Calculated properties

carborundum (F4̄3m, No. 216), vanadium replacing silicon at the carbon core of the Lomer edge dislocation, Burgers vector 1/2⟨110⟩, line along ⟨110⟩, glide plane (001), core structure: 5/7 ring, one defect per 12.3 Å of line by r²SCAN (remark: this method missed its lab check in Si; may be much too strong, as the cell's other dislocations add to the shear; the crystal between the cell's cores is strongly sheared) -> binding energy to the dislocation (positive if they attract, Fermi level 0.34 eV above the valence band) 0.49 eV, binding energy to the dislocation (positive if they attract, Fermi level 1.66 eV above the valence band) 1.58 eV